bare TiN(100), surface Ti atom (bonded to 5 N, and to O of the adsorbate; level with the adsorbate-free surface's top heavy atom; one of 2 alike) beside reacted HCOOH (split into CHO2 (on Ti) and H (on N)), coverage 0.86 per nm² | PBEsol ΔSCF on r²SCAN+rVV10 geometries (remark: its lab check passed, but had no case like this; its calibration, in a metal, may not carry over; other products may be lower) | Ti 2p3/2 core-level binding energy relative to EF (calibrated against one experimental peak): 454.96 eV